First-principles data

Within r2SCAN+rVV10, BaAgScSe₃ in P2₁/m is found to have a single-axis rms displacement u_rms (Ag, 0 K) of 0.047 Å, a single-axis rms displacement u_rms (Ba, 0 K) of 0.041 Å, a single-axis rms displacement u_rms (Sc, 0 K) of 0.049 Å and a single-axis rms displacement u_rms (Se, 0 K) of 0.043 Å.
Within r2SCAN+rVV10, La₄N₂Te₃ in Pnma is found to have an upper limit of the phonon spectrum of 555 cm⁻¹, a centroid of the phonon DOS of 173 cm⁻¹, a Debye temperature ΘD based on the mean phonon frequency ⟨ω⟩ of 331 K, a largest frequency gap in the phonon band structure of 90 cm⁻¹, a zero-point energy of 32.1 meV/atom and an isochoric specific heat capacity (298 K) of 0.214 J/g·K.
Within DFT-r2SCAN, BaGe2P2 in P42mc (at 600 K) is found to have a median mean free path of heat-carrying phonons of 32 nm, a median group speed of heat-conducting phonon modes of 2.5 km/s and a median phonon lifetime (heat-carrying modes) of 12 ps.
ErTaO4 in P2/c (at 300 K) was studied in DFT-r2SCAN, where its phonon thermal conductivity along the a axis equals 7.4 W m⁻¹ K⁻¹, its lattice thermal conductivity along [010] equals 4.4 W m⁻¹ K⁻¹ and its κ_lat (c axis) equals 7.4 W m⁻¹ K⁻¹.
Within DFT-r2SCAN, CsPO₂N₂H₄ in P4₃2₁2 (remark: signs depend on the cell's orientation) is found to have a bare electronic contribution to r41 of 0.00 pm/V.
ordered Cs₂Te₀.₅Se₀.₅ in P4/mmm was studied in r2SCAN+rVV10 (remark: without LO-TO splitting), where its ω_max(Γ) equals 97 cm⁻¹.
Within r2SCAN+rVV10, ordered In₀.₅Al₀.₅Se in I4/mcm is found to have an average self-force constant of In of 50 N/m, an average self-force constant of Al of 178 N/m and an average self-force constant of Se of 121 N/m.
Within DFT-r2SCAN, orthorhombic SrTcO₃ is found to have a Sr-projected ⟨ωph⟩ of 129 cm⁻¹, a Tc-projected ⟨ωph⟩ of 255 cm⁻¹ and an O-projected ⟨ωph⟩ of 410 cm⁻¹.
KLiBeF₄ in P6₃ was studied in DFT-r2SCAN, where its vib. free energy (50 K) equals 65 meV/atom, its vib. free energy (100 K) equals 62 meV/atom, its vib. free energy (200 K) equals 49 meV/atom, its vib. free energy (298 K) equals 28 meV/atom, its vib. free energy (600 K) equals -71 meV/atom and its vib. free energy (1000 K) equals -258 meV/atom.
SrBi₂B₄O₁₀ in P1̄ was studied in DFT-r2SCAN, where its atomic volume equals 12 A^3/atom.
Within DFT-r2SCAN, Ba3HfIr2O9 in P63/mmc is found to have a Ba-projected ⟨ωph⟩ of 102 cm⁻¹, a Hf-projected ⟨ωph⟩ of 163 cm⁻¹, an Ir-projected ⟨ωph⟩ of 202 cm⁻¹ and an O-projected ⟨ωph⟩ of 412 cm⁻¹.
Mg₂RuZn₆ in C2/m was studied in DFT-r2SCAN (remark: has imaginary modes), where its min. phonon freq. (imag. as negative) equals -18 cm⁻¹ and its upper limit of the phonon spectrum equals 283 cm⁻¹.
Within DFT-r2SCAN, the Ba 3d core level of Ba₃Lu₄O₉ in R3 (reference: barium, in space group 229) is found to have a binding energy with respect to the top of the valence band of 778.62 eV, a core-level shift of -1.88 eV, an initial-state shift of -3.64 eV and a final-state contribution to the CLS of 1.76 eV.
Sr₂Co(SeO₃)₃ in P1̄ was studied in r2SCAN+U (remark: without LO-TO splitting), where its ω_max(Γ) equals 840 cm⁻¹.
Nb4Ni2C in Fd-3m was studied in DFT-r2SCAN, where its single-axis rms displacement u_rms (Nb, 0 K) equals 0.034 Å, its single-axis rms displacement u_rms (Ni, 0 K) equals 0.042 Å and its single-axis rms displacement u_rms (C, 0 K) equals 0.051 Å.
Within HSE06 with spin–orbit coupling, hole transport in Mg₂CdSe₃ in Cc is found to have a Seebeck coefficient (1e+18 cm⁻³ doping, 600 K) of 668 uV/K, a Seebeck coefficient (1e+19 cm⁻³ doping, 600 K) of 470 uV/K, a Seebeck coefficient (1e+20 cm⁻³ doping, 600 K) of 277 uV/K and a Seebeck coefficient (1e+21 cm⁻³ doping, 600 K) of 111 uV/K.
Within r2SCAN with spin–orbit coupling, holes in BaZrF6 in Cmme is found to have a Seebeck coefficient (1e+18 cm⁻³ doping, 300 K) of 703 uV/K, a Seebeck coefficient (1e+19 cm⁻³ doping, 300 K) of 505 uV/K, a Seebeck coefficient (1e+20 cm⁻³ doping, 300 K) of 312 uV/K and a Seebeck coefficient (1e+21 cm⁻³ doping, 300 K) of 146 uV/K.
Within r2SCAN+rVV10, CrW₃S₈ in P6̄m2 (evaluated at temperature T = 600 K) is found to have a median speed of heat-carrying phonons along the lowest-κ direction of 1.3 km/s and a median relaxation time of heat-carrying phonons along the lowest-κ direction of 47 ps.
Within HSE06 with spin–orbit coupling, hole transport in MgGaAlS₄ in I4̄ is found to have a Seebeck coefficient (1e+18 cm⁻³ doping, 900 K) of 868 uV/K, a Seebeck coefficient (1e+19 cm⁻³ doping, 900 K) of 669 uV/K, a Seebeck coefficient (1e+20 cm⁻³ doping, 900 K) of 471 uV/K and a Seebeck coefficient (1e+21 cm⁻³ doping, 900 K) of 272 uV/K.
Holes in D022 VAl3 in I4/mmm was studied in r2SCAN with spin–orbit coupling (remark: The undoped crystal's own electrons and holes change the coefficient by 10 μV/K or more up to 10²¹ per cm³ at 300 K, up to 10²¹ at 600 K and up to 10²¹ at 900 K, and the second set's often at heavier doping and lower temperature too. Those values hang on the overlap, and on giving electrons and holes the same relaxation time. HSE06 gives these bands no gap), where its Seebeck coefficient (1e+18 cm⁻³ doping, 300 K) equals 2 uV/K, its Seebeck coefficient (1e+19 cm⁻³ doping, 300 K) equals 3 uV/K, its Seebeck coefficient (1e+20 cm⁻³ doping, 300 K) equals 9 uV/K and its Seebeck coefficient (1e+21 cm⁻³ doping, 300 K) equals 51 uV/K.
Ga4B6O15 in R3 (at 300 K) was studied in DFT-r2SCAN, where its lattice thermal conductivity κL equals 7.3 W m⁻¹ K⁻¹, its lattice thermal conductivity without isotope scattering equals 7.4 W m⁻¹ K⁻¹, its lattice thermal conductivity at a grain size of 100 nm equals 4.3 W m⁻¹ K⁻¹, its lattice thermal diffusivity αL equals 3.2 mm²/s, its isochoric heat capacity Cv equals 2.28 MJ/(m³ K) and its Cv-weighted anharmonic phonon linewidth as % of frequency equals 1.4.
Within r2SCAN+rVV10, K2Se2 in P-62m is found to have an upper limit of the phonon spectrum of 272 cm⁻¹, a centroid of the phonon DOS of 112 cm⁻¹, a Debye temperature ΘD based on the mean phonon frequency ⟨ω⟩ of 215 K, a largest frequency gap in the phonon band structure of 80 cm⁻¹, a zero-point energy of 20.8 meV/atom and an isochoric specific heat capacity (298 K) of 0.410 J/g·K.
Conduction-band electrons in Ag₂ZnIn₂S₅ in Cm was studied in r2SCAN with spin–orbit coupling (remark: The undoped crystal's own electrons and holes change the coefficient by 10 μV/K or more up to 10¹⁸ per cm³ at 900 K, and the second set's often at heavier doping and lower temperature too. Those values hang on the gap, and on giving electrons and holes the same relaxation time. r2SCAN usually makes a gap too narrow. HSE06 gives these bands a gap of 1.25 eV), where its (S²σ/τ)_max at room temperature equals 1.5 ×10¹⁰ W/(m K² s), its (S²σ/τ)_max at T = 600 K equals 4.1 ×10¹⁰ W/(m K² s) and its (S²σ/τ)_max at T = 900 K equals 7.3 ×10¹⁰ W/(m K² s).
Conduction-band electrons in MgBeSi₂P₄ in I4̄ was studied in r2SCAN with spin–orbit coupling, where its (S²σ/τ)_max at room temperature subject to abs(S) ≥ 100 μV/K equals 3.2 ×10¹⁰ W/(m K² s) and its (S²σ/τ)_max at T = 600 K subject to abs(S) ≥ 100 μV/K equals 25 ×10¹⁰ W/(m K² s).
Sr4Al6O12(SO4) in I-43m was studied in DFT-r2SCAN (remark: signs depend on the cell's orientation), where its SHG coefficient d14 equals -0.45 pm/V.
HfPtAl in P-62m was studied in PBEsol with spin–orbit coupling, where its Tc with μ* = 0.10 equals 2.7 K and its Tc with μ* = 0.16 equals 1.3 K.
Ca10(AsO4)6Se in P-3 was studied in DFT-r2SCAN, where its Ca-projected ⟨ωph⟩ equals 202 cm⁻¹, its As-projected ⟨ωph⟩ equals 332 cm⁻¹, its O-projected ⟨ωph⟩ equals 446 cm⁻¹ and its Se-projected ⟨ωph⟩ equals 117 cm⁻¹.
Zn₃Mn₉O₁₆ in P4̄m2 was studied in r2SCAN+U and HSE06, where its wavenumber of the most intense infrared band equals 500 cm⁻¹, its infrared intensity IIR of the strongest IR-active phonon equals 10153 km/mol, its total IR intensity equals 18330 km/mol and its wavenumber of the highest-lying longitudinal polar phonon equals 721 cm⁻¹.
Within HSE06 with spin–orbit coupling, conduction-band electrons in Rb₄CaBr₆ in R3̄c is found to have a Seebeck coefficient (1e+18 cm⁻³ doping, 900 K) of -508 uV/K, a Seebeck coefficient (1e+19 cm⁻³ doping, 900 K) of -312 uV/K and a Seebeck coefficient (1e+20 cm⁻³ doping, 900 K) of -136 uV/K.
Al₁₁O₁₅N in P1 was studied in DFT-r2SCAN, where its slope of the CB edge energy vs. temperature at room temperature in a fixed cell equals -0.26 meV/K, its CBM ZPR (fixed lattice) equals -255 meV and its CBM renormalization at room temperature without thermal expansion equals -289 meV.
Ba₃CoRu₂O₉ in Cmcm was studied in r2SCAN+U, where its formation enthalpy equals -2.2 eV atom⁻¹.
Within r2SCAN+rVV10, β-AuSe is found to have a N(EF) including spin-orbit coupling of 0.05 per eV per atom.